Calculated properties

hafnium diboride (#191), N diffusing interstitially, fastest diffusion direction, in the (001) plane, p(NH₃) = p(H₂) = 1 bar, assuming a dilute solution and no compound formation by r2SCAN + harmonic transition-state theory (remark: not checked against measurements; a lower path may have been missed) → log10 of the permeability in atoms/(m s) (100 °C) -52.3, log10 of the permeability in atoms/(m s) (400 °C) -18.6, log10 of the permeability in atoms/(m s) (800 °C) -2.8
trimolybdenum silicide (#223), B diffusing interstitially, in 1 bar B₂H₆ + 1 bar H₂, dilute limit assumed, compound phases excluded by r2SCAN+rVV10 + harmonic transition-state theory on rescaled r2SCAN geometries and vibrations (remark: not checked against measurements) → log10 of the permeability in atoms/(m s) (100 °C) -21.9, log10 of the permeability in atoms/(m s) (400 °C) 0.3, log10 of the permeability in atoms/(m s) (800 °C) 10.7
tungsten disilicide (#139), N diffusing interstitially, fastest diffusion direction, in the (001) plane, p(NH₃) = p(H₂) = 1 bar, assuming a dilute solution and no compound formation by r2SCAN + harmonic transition-state theory (remark: not checked against measurements) → log10 of the permeability in atoms/(m s) (100 °C) -41.4, log10 of the permeability in atoms/(m s) (400 °C) -12.5, log10 of the permeability in atoms/(m s) (800 °C) 1.1
Ta4N3 (I4/mmm), F migration by the interstitial mechanism, on the way F takes a site of N and pushes that atom out, in the fastest direction, nearly isotropic, under 1 bar each of HF and H2, as if the solution stayed dilute and no compound formed by PBEsol + harmonic transition-state theory on rescaled r2SCAN geometries and vibrations (remark: not checked against measurements) → log10 of the permeability in atoms/(m s) (100 °C) -58.1, log10 of the permeability in atoms/(m s) (400 °C) -24.2, log10 of the permeability in atoms/(m s) (800 °C) -8.5
zirconium disilicide (#63), B diffusing interstitially, kick-out configuration with B in place of Si at the energy minimum, transport along the fastest axis [100], B₂H₆/H₂ atmosphere with 1 bar of each gas, hypothetical dilute solution with no compound forming by r2SCAN+rVV10 + harmonic transition-state theory on rescaled r2SCAN geometries and vibrations (remark: not checked against measurements; one saddle of the network is mostly a move of host atoms, with an assumed prefactor; an unconverged hop may be higher) → log10 of the permeability in atoms/(m s) (100 °C) -19.0, log10 of the permeability in atoms/(m s) (400 °C) 2.1, log10 of the permeability in atoms/(m s) (800 °C) 12.1
platinum (#225), He diffusing interstitially, helium pressure of 1 bar, dilute limit assumed, ignoring compound formation by PBEsol + harmonic transition-state theory on rescaled r2SCAN geometries and vibrations (remark: not checked against measurements; run without spin, though r2SCAN would give the crystal moments; in at least one functional the barrier is too small to resolve; rough, as the barrier is comparable to kT) → log10 of the permeability in atoms/(m s) (100 °C) -53.3, log10 of the permeability in atoms/(m s) (400 °C) -22.2, log10 of the permeability in atoms/(m s) (800 °C) -7.8